Computed values

crystal  system  theory  remark  mean N–O distance over 3 neighbors of the defect N atom in a 100-site cell with one k-point [Å]
theta-alumina  vacancy–N defect pair ($\mathrm{Va_{Al}}$–$\mathrm{N_{O}}$), Cs-symmetric center with net charge +4 at a 3-coordinated oxygen position  RPBE at r2SCAN's lattice  the structure may be metastable in r2SCAN  1.263